DFT results

According to LAK on r²SCAN geometries, an O atom (of a hydroxyl; neighbours Zn at 2.05 Å (which has 5 O), In at 2.15 Å (6 O); H at 0.971 Å; 0.97 Å from the defect) at interstitial H (charge -1; as a hydroxyl; nearest metals Zn at 2.7 Å, In at 2.7 Å, Ga at 3.0 Å, Ga at 3.1 Å and In at 3.2 Å) in low-density amorphous InGaZnO<sub>4</sub> (5.24 g/cm³) (remark: such values missed their lab check; a learned potential made the glass; metals trap two of the electrons, and in HSE06 such forms are almost never as stable as charge +1; includes a lasting rearrangement of the glass) has a ¹⁷O C_Q of -6.47 MHz and an EFG asymmetry parameter η of 0.30.

According to LAK on r²SCAN geometries, an O atom (bonded to 2 Ga and 1 Zn at 1.81 to 2.07 Å) in amorphous oxide of Ga and Zn in the atomic ratio 2:1 (defect-free, melt-quenched sample 2) (remark: such values missed their lab check; a learned potential made the glass) has a ¹⁷O C_Q of 4.89 MHz.

At the LAK on r²SCAN geometries level, an O atom (bonded to 1 Ga and 2 Zn at 1.88 to 1.93 Å) in amorphous Ga-Zn oxide (Ga:Zn = 5:1) (defect-free, quenched sample 1) (remark: such values missed their lab check; a learned potential made the glass) shows a ¹⁷O C_Q of 5.02 MHz.

According to HSE06 on r²SCAN geometries, an O atom (bonded to 1 In, 1 Ga and 1 Zn at 1.89 to 2.10 Å) (the lower in coupling of 2 such) in a-InGaZnO (In:Ga:Zn = 3:1:2) (defect-free, melt-quenched sample 5) (remark: such values missed their lab check; a learned potential made the glass) has a ¹⁷O C_Q of -4.48 MHz.

At the LAK on r²SCAN geometries level, an O atom (bonded to 1 In, 1 Ga and 2 Zn; 3.08 Å from the defect) at an O vacancy (charge +2; the missing O was bonded to 3 In and 1 Ga; nearest metals Ga at 2.1 Å, In at 2.5 Å, In at 2.5 Å, In at 2.7 Å and In at 3.3 Å) in a-InGaZnO (In:Ga:Zn = 3:1:1) (remark: such values missed their lab check; a learned potential made the glass; the sign means little, as η is near 1) shows a ¹⁷O C_Q of -2.05 MHz.

According to HSE06 on r²SCAN geometries, an O atom (bonded to 3 Ga; 2.73 Å from the defect) at an O vacancy holding one H (charge +1; as H on metal; the missing O was bonded to 3 Ga; nearest metals Ga at 1.7 Å, Ga at 1.9 Å, Ga at 2.5 Å, Ga at 3.1 Å and Ga at 3.5 Å) in a-Ga<sub>2</sub>O<sub>3</sub> (remark: such values missed their lab check; a learned potential made the glass) has a ¹⁷O C_Q of 6.34 MHz.

At the LAK on r²SCAN geometries level, an O atom (bonded to 1 Ga and 3 Zn; 3.28 Å from the defect) at an O vacancy (charge 0; the missing O was bonded to 1 In and 3 Zn; nearest metals Zn at 1.5 Å, Zn at 1.7 Å, Zn at 1.8 Å, In at 2.3 Å and Zn at 3.3 Å) in amorphous In-Ga-Zn oxide (In:Ga:Zn = 1:1:4) (remark: such values missed their lab check; a learned potential made the glass) shows a ¹⁷O C_Q of -2.80 MHz.

At the LAK on r²SCAN geometries level, an O atom (bonded to 3 In and 1 Zn; to 2 In and 1 Zn without the defect; 3.32 Å from the defect) at an O vacancy (charge 0; the missing O was bonded to 4 In; nearest metals In at 1.7 Å, In at 1.9 Å, In at 2.1 Å, In at 2.6 Å and Zn at 3.2 Å) in a-InGaZnO (In:Ga:Zn = 5:1:3) (remark: such values missed their lab check; a learned potential made the glass; it may ionize in a larger cell) shows a ¹⁷O C_Q of -2.52 MHz.